Simulation summary

SnHfS4 in P-3m1, +0.5% biaxial strain in the (0001) plane by HSE06+D3(BJ) → theoretical Eg 1.90 eV
Cd2Mg3Se5 in I-4m2, on the lattice of Mg3Hg2Se5 by HSE06 → theoretical Eg 2.45 eV